First-principles data

According to r2SCAN meta-GGA, a Co₂La₂Te(101̄4) slab in P6₃/mmc has a vacuum work function of 3.22 eV.

At the r2SCAN meta-GGA level, an AlRu₆Ti₅(011) slab in Immm shows a vacuum work function of 3.91 eV.

At the r2SCAN meta-GGA level, a Ni₃Co₈(312̄) slab in C2/m shows a vacuum work function of 4.99 eV.

At the r2SCAN meta-GGA level, a SnAu₂K(101) slab in Pnma shows a vacuum work function of 3.02 eV.